DFT results

substitutional titanium on the tungsten sublattice of an unsupported 2H-WSe2 monolayer at 2% tensile biaxial strain | HSE (remark: such sites, shapes and spins missed their lab check) | distance from the Ti atom to its nearest neighbour, Se (charge +1): 2.56 Å | Bader charge of the Ti atom (charge +1): 1.63 e | distance from the Ti atom to its nearest neighbour, Se (charge 0): 2.54 Å | Bader charge of the Ti atom (charge 0): 1.62 e | net spin moment (charge -1): 1 μB | distance from the Ti atom to its nearest neighbour, Se (charge -1): 2.52 Å